{"compound": "F interstitial solute at the 70° (10 -6 -4 1)/(8 -6 -2 -9) asymmetric GB in hcp-Ru", "system": "site ranked 3 of 79 by stability with a machine-learned interatomic potential (1 = most stable), 0.99 solute atoms/nm²", "method": "DFT (r2SCAN)", "d_min(F-Ru) [Å]": 2.03, "Bader charge on the fluorine solute [e]": -0.71, "V_Vor of solute F [Å³]": 13.3}